GaAl2BSb4 (space group R3m, no. 160); PBEsol; incompressibility 59 GPa
YPt2Al3 (space group P6/mmm, no. 191); vdW-DF3-opt2; density of electronic states g(E) within roughly 0.2 eV on either side of the Fermi level 0.406 states/eV per atom
WMoRh2 (space group I4/mmm, no. 139); PBEsol; elastic Debye temperature θD 469.6 K
VAu (space group P4/nmm), at 16 GPa; LDA; magnetic moment 0.00 μB per atom
SrLaSbS (space group R3m); RPA@r2SCAN; heat of formation -1.83 eV/atom
Ge2Nb2O7 (space group C2/m); HSE06; heat of formation -2.05 eV/atom
Co2AgAl (space group P3m1, no. 156), +2% axial strain along [1-100] at fixed cross-section; r2SCAN+rVV10; density of electronic states g(E) within roughly 0.2 eV on either side of the Fermi level 0.444 states/eV per atom; mean magnitude of the group velocity on the Fermi surface 4.199 10⁵ m/s; DOS spin polarization near EF -37.66 %; maximum site-projected spin moment 2.100 μB
La2ZrScGe2 (space group Immm, no. 71); r2SCAN; theoretical density 6.008 g/cm³; mean nearest-neighbour distance 3.013 Å; length of lattice vector a 4.346 Å; lattice parameter b 4.363 Å; length of lattice vector c 16.30 Å; mean distance d_avg of the 8 nearest atoms from the Sc site 2.996 Å
YScCdAg (space group F-43m, no. 216); PET-OMat-S (machine-learned potential) (remark: without LO-TO splitting); ω_max(Γ) 163 cm-1
Nb5VN3 (space group Cm, no. 8); PBEsol; incompressibility 275 GPa
wurtzite ZnTe (space group P63mc), +1.5% biaxial strain in the (10-10) plane; PBEsol; strain energy 3.628 meV per atom; average in-plane normal stress (+ tensile, − compressive) 1.367 GPa
Mg2SiGeP3Bi (space group P1); PBEsol; speed of sound (longitudinal, polycrystalline) 4.752 km/s; transverse wave speed cT in a polycrystalline solid 2.463 km/s; elastic Debye temperature θD 286.0 K